Calculated properties

antipolar Pbca-HfO<sub>2</sub> with 12.5% of the host cations replaced by titanium, epitaxial constraint: polar phase (111), biaxial strain -2%, orientation of lowest energy for this phase, 1 SQS, Hf<sub>28</sub>Ti<sub>4</sub>O<sub>64</sub>
functional: r2SCAN+rVV10
mean Bader net atomic charge on titanium: 2.36 e
mean Bader net atomic charge on hafnium: 2.72 e
mean Bader net atomic charge on oxygen: -1.34 e